Computed values

SrPo (Fm-3m), (001) surface, 16.9 Å film
functional: r²SCAN
valence band maximum below the vacuum level: 4.6 eV

CaZn2Bi2 (P-3m1), (10-11) face, 10.4 Å slab
functional: GGA-PBEsol
valence band maximum below the vacuum level: 4.0 eV

CdHg2Te3 (I-4m2), (100) surface, 6.9 Å film
functional: r²SCAN
valence band maximum below the vacuum level: 5.2 eV

Cs2CuAuCl6 (I4/mmm), (100) face, 10.7 Å slab
functional: optB88-vdW
valence band maximum below the vacuum level: 6.0 eV

AlAsSiS, two-dimensional (2D) nanosheet
functional: PBEsol+D3(BJ)
remark: doubtful
valence band maximum below the vacuum level: 5.8 eV

La2Se3 (lanthanum(III) selenide) (R-3c), (0001) face, 13.0 Å slab
functional: GGA-PBEsol
valence band maximum below the vacuum level: 6.5 eV

WMoSeTe3, S atom occupying a Te lattice site (site 1 of 3) in a sheet, substitution level 1/18
functional: revTPSS
remark: doubtful
valence band maximum below the vacuum level: 5.1 eV

Hf4S4TeSe3, sheet
functional: r²SCAN
valence band maximum below the vacuum level: 5.8 eV

YAlN2 (Pna21), (010) surface, 3.5 Å film
functional: r²SCAN
valence band maximum below the vacuum level: 3.7 eV

Mg8SiSn3, (111) film, about 12 Å thick, with Cd for the outermost Mg
functional: HSE
valence band maximum below the vacuum level: 3.9 eV

BaNCOI (Pnma), (001) face, 17.7 Å slab
functional: LDA
valence band maximum below the vacuum level: 5.8 eV

UO2F2 (uranyl fluoride) (R-3m), two-dimensional (2D) nanosheet, 4 ML
functional: HSE06+D3(BJ)
valence band maximum below the vacuum level: 10.3 eV

Mg2Sc2MnS6 (C2/m), (110) face, 10.4 Å slab
functional: GGA-PBEsol
valence band maximum below the vacuum level: 4.8 eV

Hf2S2TeSe, two-dimensional (2D) nanosheet
functional: HSE
valence band maximum below the vacuum level: 5.8 eV

KScRu2O6 (Imm2), (100) face, 8.4 Å slab
functional: HSE
valence band maximum below the vacuum level: 5.1 eV

FrRb4H5 (Immm), (100) face, 6.4 Å slab
functional: MVS
valence band maximum below the vacuum level: 3.2 eV

CsKZn2As2 (P-3m1), (11-20) surface, 10.5 Å film
functional: HSE12
valence band maximum below the vacuum level: 4.0 eV

Sc2Te3 (scandium(III) telluride) (Fddd), (001) face, 12.2 Å slab
functional: GGA-PBEsol
valence band maximum below the vacuum level: 4.9 eV

RaSnF6 (R-3), (11-20) face, 3.8 Å slab
functional: HSE
valence band maximum below the vacuum level: 10.6 eV

K2CuIrH6 (P-3m1), (11-20) surface, 8.4 Å film
functional: HSE
valence band maximum below the vacuum level: 4.3 eV

Rb2TlBr3 (Immm), (010) face, 10.1 Å slab
functional: AM05
valence band maximum below the vacuum level: 5.2 eV

Lu2TlF7 (Cmmm), (100) surface, 13.7 Å film
functional: HSE
valence band maximum below the vacuum level: 8.6 eV

PbSnTe2 (R3m), (11-20) face, 6.6 Å slab
functional: r²SCAN
valence band maximum below the vacuum level: 4.6 eV

Sr2CaI6, neutral Ca vacancy in a sheet, 45-atom supercell
functional: HSE
valence band maximum below the vacuum level: 7.2 eV

AgTl2VCl6, (10-10)-oriented film, roughly 12 angstroms thick, using the ordered phase's crystallographic axes
functional: r²SCAN
valence band maximum below the vacuum level: 5.7 eV

geikielite (MgTiO3) (R-3), (10-11) surface, 16.7 Å film
functional: TASK
valence band maximum below the vacuum level: 6.3 eV

CuAsSe2, (100)-oriented film, approximately 8 Å thick, indexed in the ordered unit cell, with Sb on the outermost As sites
functional: GGA-PBEsol
valence band maximum below the vacuum level: 4.6 eV

SrSnF6 (Fm-3m), (001) face, 13.1 Å slab
functional: PBEsol+D3(BJ)
valence band maximum below the vacuum level: 8.7 eV

anatase-type zirconium dioxide, (110) face, 7.1 Å slab
functional: HSE06@PBE
valence band maximum below the vacuum level: 7.1 eV

Ag2TeS3 (Cc), (010) surface, 11.4 Å film
functional: HISS+SOC
valence band maximum below the vacuum level: 6.1 eV

Na2CdSiSe4 (I-4), (100) face, 10.0 Å slab
functional: GGA-PBEsol
valence band maximum below the vacuum level: 5.5 eV

CaCdPH (P63mc), (11-20) face, 4.2 Å slab
functional: r2SCAN+D3(BJ)-ATM
valence band maximum below the vacuum level: 4.8 eV